First-principles data

## fluorite-type PtSn2(1 1 1), Sn-terminated, with Pt beneath
r²SCAN results
surface energy: 0.56 J/m2

## Ba5TeSe4(1 0 5) (space group Immm), Ba5TeSe4-terminated, with Ba5TeSe4 beneath
r2SCAN+rVV10 results
surface energy: 0.42 J/m2

## TiAsSe(0 0 1) (space group Immm), Se-terminated, with Ti beneath
r²SCAN results
surface energy: 1.06 J/m2

## Ba2BiAlS5 (space group Pnma), (011) surface, ending in BaS over BiS2
r2SCAN+rVV10 results
surface energy: 0.42 J/m2

## BaAu2P4(0 1 2) (space group Fddd), Au-terminated, with P beneath
r²SCAN results
surface energy: 0.64 J/m2

## CaZn2Sb2 (space group P-3m1), (10-12) surface, ending in Sb over Zn
r2SCAN+rVV10 results
surface energy: 0.63 J/m2

## Fe2AlB2 MAB phase(0 0 1), terminated by half a plane of AlB2, with 2 Fe beneath
r²SCAN results
surface energy: 3.21 J/m2

## Mo2FeB2 (molybdenum iron boride) (space group P4/mbm), (1 0 0) facet, terminated by half a plane of Fe, with B beneath
r²SCAN results
surface energy: 3.30 J/m2

## LaCuTeSe(1 1 -1) (space group P21/c), Te-terminated, with Cu beneath
r2SCAN+rVV10 results
surface energy: 0.60 J/m2

## Y2Mg17 (space group R-3m), (01-12) surface, ending in half a plane of Mg over 3 Mg and 3 Mg
r²SCAN results
surface energy: 0.87 J/m2

## V3Sn(1 1 1) (space group Pm-3n), terminated by half a plane of Sn, with 3 V beneath
r²SCAN results
surface energy: 2.17 J/m2

## AgCu2O2(SO4)2(1 0 -1) (space group C2/m), terminated by half a plane of Ag, with O beneath
r²SCAN results
surface energy: 0.15 J/m2

## spinel manganese gallate(1 1 0), terminated by half a plane of Ga, with O beneath
r2SCAN+U results
surface energy: 2.02 J/m2

## arsenopyrite (iron arsenic sulfide), (1 0 0) facet, As-terminated, with Fe beneath
r²SCAN results
surface energy: 1.18 J/m2

## BeGeP2 (space group I-42d), (110) surface, ending in P over BeGe
r²SCAN results
surface energy: 1.12 J/m2

## CdBeO2(1 1 0) (space group I-42d), O-terminated, with CdBe beneath
r²SCAN results
surface energy: 1.08 J/m2

## Ca3Ir3Zn(1 0 0) (space group Cmcm), Ca3Ir3Zn-terminated, with Ca3Ir3Zn beneath
r²SCAN results
surface energy: 1.22 J/m2

## DyCuGe(10-10) (space group P63mc), terminated by half a plane of Dy, with CuGe beneath
r²SCAN results
surface energy: 1.81 J/m2

## NiCu (space group P63/mmc), (10-10) surface, ending in Ni over 2 Cu
r²SCAN results
surface energy: 1.93 J/m2

## GdNiAl2(0 1 0) (space group Cmcm), Gd-terminated, with 2 Al beneath
r²SCAN results
surface energy: 1.32 J/m2

## Ti6Bi2As(10-10) (space group P-62m), Ti-terminated, with Bi beneath
r²SCAN results
surface energy: 1.20 J/m2

## Rb4P2S6·6H2O (space group P21/c), (010) surface, ending in RbO over SH2
r²SCAN results
surface energy: 0.18 J/m2

## BaPr2NiO5(1 0 0) (space group Immm), BaPr2NiO5-terminated, with BaPr2NiO5 beneath
r2SCAN+U results
surface energy: 1.26 J/m2

## NaMnF4(0 1 0) (space group P21/c), F-terminated, with F and NaMn beneath
r2SCAN+U results
surface energy: 0.52 J/m2